First-principles data

cyclo[CCCHCHCHCH]_ad + O_ad → cyclo[CCCCHCHCH]_ad + OH_ad on the (100) surface of Rh
functional: harmonic transition-state theory on RPBE//rev-vdW-DF2
log10 of the forward rate constant in s⁻¹ (200 °C, per site at unit coverages): 1.0
log10 of the forward rate constant in s⁻¹ (300 °C, per site at unit coverages): 3.0
log10 of the forward rate constant in s⁻¹ (400 °C, per site at unit coverages): 4.4
log10 of the backward rate constant in s⁻¹ (300 °C, per site at unit coverages): 11.9

CF<sub>3</sub>C(O)O(ads) → CF<sub>2</sub>C(O)O(ads) + F(ads) on Ir(111) at a F precoverage of 7.8 nm⁻², surface cell area 1.03 nm²
functional: harmonic transition-state theory on r2SCAN+rVV10//rev-vdW-DF2
remark: the same calculation in rev-vdW-DF2 missed its lab check on clean surfaces' barriers
log10 of the forward rate constant in s⁻¹ (200 °C): -1.2
log10 of the forward rate constant in s⁻¹ (300 °C): 1.2
log10 of the forward rate constant in s⁻¹ (400 °C): 2.9
log10 of the backward rate constant in s⁻¹ (300 °C, per site at unit coverages): 8.4

reaction Ru(EtCp)2* → Ru(EtCp)* + (EtCp)* on Ru(10-15) precovered with 11.8 H per nm², surface cell area 1.69 nm²
functional: harmonic transition-state theory on rev-vdW-DF2
remark: this method missed its lab check on clean surfaces' barriers; an adsorbate's ring lies on the surface, and has nearly left its metal; an adsorbed state may be short-lived; may be too fast, as any rise to the separated fragments isn't counted
log10 of the forward rate constant in s⁻¹ (200 °C): 7.1
log10 of the forward rate constant in s⁻¹ (300 °C): 8.2
log10 of the forward rate constant in s⁻¹ (400 °C): 8.9

SiH(CH<sub>3</sub>)<sub>3</sub>* dissociation into SiH(CH<sub>3</sub>)<sub>2</sub>* and CH<sub>3</sub>* on I-precovered Mo(110) (5.3 I/nm²), surface cell area 1.12 nm²
functional: harmonic transition-state theory on optB88-vdW//rev-vdW-DF2
remark: the same calculation in rev-vdW-DF2 missed its lab check on clean surfaces' barriers; the barrier may be too high, as the path starts above the reactants' lowest state; the layer rearranges into a higher form than its reference, and a lower one may exist; only an estimate, as no saddle converged; may be too fast, as any rise to the separated fragments isn't counted
log10 of the forward rate constant in s⁻¹ (200 °C): -4.5
log10 of the forward rate constant in s⁻¹ (300 °C): -2.1
log10 of the forward rate constant in s⁻¹ (400 °C): -0.4
log10 of the reaction probability per collision from the gas (300 °C, if the layer doesn't block it): -14.3